First-principles data

formula  space group  case  functional  remark  result
orthorhombic ordered Sn<sub>0.5</sub>Ge<sub>0.5</sub>Se  Pmc2<sub>1</sub>  sheet, number of layers: 1  rev-vdW-DF2  -  mean nearest-neighbour distance 2.625 angstrom; thickness excluding van der Waals radii 2.702 angstrom; lattice parameter along the a axis 4.094 angstrom; b 4.379 angstrom
monoclinic ordered In<sub>0.5</sub>Sc<sub>0.25</sub>Al<sub>0.25</sub>N  Cm  -  LDA  -  formation energy -0.98 eV/atom
Ge2Sc2SeTe4  Cm  (010) surface, 8.6 Å film  r²SCAN  -  EA 3.89 eV
rhombohedral SnPbSeTe(11-20) surface  R3m  thickness t = 4.4 Å  HSE06@PBE  -  EA 3.40 eV
cubic IrSi<sub>2</sub>  Fm-3m  point defect Ir<sub>i</sub>[0], supercell size: 48 atoms  r²SCAN  -  maximum host-atom displacement 0.110 angstrom
monoclinic Mo<sub>3</sub>Co<sub>3</sub>W<sub>2</sub>  C2  -  EAM (force field)  -  volume per atom 14.6 A^3/atom
orthorhombic NiCoFe<sub>2</sub>(110) surface  Pmmm  thickness t = 4.1 Å  PBE  -  surface energy σ 2.02 J/m^2
Mo(111) surface  -  thickness t = 7.3 Å  PBEsol+SOC  -  near-Fermi-level density of states (DOS, window half-width ≈ 0.2 eV) 1.000 states/eV per atom
hexagonal MoN(11-20) surface  P6<sub>3</sub>/mmc  thickness t = 5.6 Å  r²SCAN  -  surface energy σ 2.46 J/m^2
tetragonal ordered CdSi<sub>0.5</sub>Ge<sub>0.5</sub>As<sub>2</sub>  I-4  -  r²SCAN  -  bulk modulus B 65 GPa
orthorhombic CoB(001) surface  Pnma  thickness t = 7.8 Å  LDA  -  near-Fermi-level density of states (DOS, window half-width ≈ 0.2 eV) 0.719 states/eV per atom
tetragonal YLaB<sub>4</sub>C<sub>4</sub>  P4/m  -  PBEsol  -  formation energy -0.47 eV/atom
hexagonal Nb<sub>2</sub>TaN<sub>3</sub>  P-62m  -  PBEsol  -  volume per atom 10.7 A^3/atom
monoclinic NiPtGeSi(010) surface  P2<sub>1</sub>/m  thickness t = 3.5 Å  PBEsol  -  mean nearest-neighbour distance 2.270 angstrom; slab thickness d between the centres of the outermost atoms 3.152 angstrom; shortest nearest-neighbor distance 2.190 angstrom
trigonal Ti<sub>3</sub>CN<sub>2</sub>  P-3m1  -  LDA  doubtful: it includes the strain energy of another functional's geometry  formation energy -1.79 eV/atom
orthorhombic LiC  Immm  point defect B<sub>C</sub>, doped at 1 in 16, biaxially strained by -1.5% in the (100) plane  PBE  doubtful  maximum site-projected spin moment 0.137 Bohr magnetons